With PBEsol, we obtain for the band of the bend of GeH bonded to Ge and two Si (2 modes per cell) at the reacting site after the step SiH2Cl2(g) → SiHCl2* + H* (at two bonded surface atoms (bare Ge and bare Ge)) on otherwise H-passivated (110) surface of Si (cell area 1.3 nm²) (remark: not checked against measurements; the product may have lower forms; rough, from few k-points) an in-plane infrared intensity I_x + I_y per cell of 570 km/mol. Calculations on the band of the bend of OH bonded to Si (the 3rd highest in wavenumber of 3 such; one mode per cell) at the reacting site after the step O-H* + SiMe2(NMe2)2 → O-SiMe(NMe2)2* + CH4 on alpha-cristobalite SiO2 (101) surface carrying 4.9 × 10¹⁴ single silanols/cm² (cell area 1.6 nm²) with PBEsol (remark: not checked against measurements; the product may have lower forms; less sure, as it couples to atoms that were held; rough, from few k-points) yield an in-plane infrared intensity I_x + I_y per cell of 59 km/mol.